Simulation summary

Formula	System	Theory	Remark	Result
transfer of one hydrogen atom from CH3OH* to the surface, leaving CH3O*, on Ir(211) initially covered with 1.6 Cp rings/nm²	A = 1.82 nm²	optB88-vdW//rev-vdW-DF2	not checked against measurements	reaction energy (each species adsorbed separately) -0.73 eV
amorphous Hf2Si2O5N2	reaction Si-O + H2 → Si-H + H-O of one molecule with one Si-O bond, at one 1.63 Å bond picked as typical, with the attacked Si bonded to 1 O and 3 N, and the leaving O to 2 Si at an angle of 132° to the bond	r2SCAN+rVV10	this method missed its lab check on reaction energies; a learned potential made the glass; the search is unsure in glasses with a metal; the attacked bond doesn't fully break	reaction energy (from the free gas and the empty glass, negative if favourable) 1.74 eV
hydrogen-terminated germanium (111) with one Ge-H bond per top-layer atom	etch step (*Ge)3GeH + Cl2(g) → (*Ge)2GeHCl + *GeCl (Cl2 breaking the Ge-Ge back bond), in-plane cell area of 1.25 nm²	r2SCAN+rVV10	not checked against measurements	reaction energy (from the separated reactants to the product, at the best site found) -0.40 eV
SrTiO3 (amorphous)	reaction Ti-O + H2 → Ti-H + H-O of one molecule with one Ti-O bond, lowest among the bonds of this kind examined	rev-vdW-DF2 on r2SCAN+rVV10 geometries	the same calculation in r2SCAN+rVV10 missed its lab check on reaction energies; a learned potential made the glass; the search is unsure in glasses with a metal; reducing the cations instead may be far more favourable; the attacked bond doesn't fully break	reaction energy (from the free gas and the empty glass, negative if favourable) 0.27 eV
CH3NCH2* → CH3NCH* + H* on Co/Si-terminated CoSi2(110)	-	optB88-vdW//rev-vdW-DF2	not checked against measurements	reaction energy (each species adsorbed separately) 0.20 eV
cyclo[CH(SiCl3)CHCHCHCH]* → cyclo[CH(SiCl2)CHCHCHCH]* + Cl* step on ZrSi2(021) (Si termination, axes c < a < b)	-	rev-vdW-DF2	not checked against measurements	reaction energy (each species adsorbed separately) -0.77 eV
surface reaction HCO_ads → CH_ads + O_ads on C54-type TiSi2(131) terminated by both Si and Ti atoms (axis convention a < b < c)	-	optB88-vdW//rev-vdW-DF2	not checked against measurements	reaction energy (each species adsorbed separately) -1.64 eV
(110) face of GaSb with no preadsorbed species	etch step Cl2(g) → Cl (on 1 Ga) + Cl (on 1 Sb) (Cl2 breaking its Cl-Cl bond), in-plane cell area of 1.58 nm²	HSE06-D3(BJ)//r2SCAN+rVV10	not checked against measurements	reaction energy (from the separated reactants to the product) -3.24 eV
the reaction acac* → CH3C(O)CHC(CH2)O* + H* on Al/Ru-terminated RuAl(110)	acac: acetylacetonate	optB88-vdW//rev-vdW-DF2	not checked against measurements	reaction energy (each species adsorbed separately) -0.11 eV
hydroxylated α-cristobalite SiO2(101) (single silanols, 4.9 OH/nm²)	reaction O-SiH2(NEt2)* + O → O-SiH2(NEtCHMe)* + OH (hydrogen abstraction by a radical; following O-H* + SiH2(NEt2)2 → O-SiH2(NEt2)* + HNEt2; the grafted Si is bonded to one O of the surface), simulation cell of area 1.63 nm²	rev-vdW-DF2//r2SCAN+rVV10	not checked against measurements	reaction energy (from the separated reactants to the separated products) -0.56 eV
Al(111) surface, no adsorbates or surface termination groups	reaction OMe* + H* → MeOH (ligand's removal by adsorbed hydrogen; following MeOH → OMe* + H*), surface supercell of 1.10 nm²	rev-vdW-DF2//r2SCAN+rVV10	not checked against measurements	reaction energy (to the separated products) 1.00 eV; reaction energy (to the adsorbed products, before desorption) 0.49 eV; desorption energy of the gaseous product 0.51 eV
HfAl2O5 (amorphous)	reaction Hf-O + NH3 → Hf-NH2 + H-O of one molecule with one Hf-O bond, one typical site: 2 Å bond, attacked Hf with 7 O neighbors, leaving O with 1 Al and 2 Hf neighbors, angles to the bond 103° and 121°	rev-vdW-DF2 on r2SCAN+rVV10 geometries	the same calculation in r2SCAN+rVV10 missed its lab check on reaction energies; a learned potential made the glass; other bonds change too; the search is unsure in glasses with a metal; the attacked bond doesn't fully break	reaction energy (from the free gas and the empty glass, negative if favourable) 1.74 eV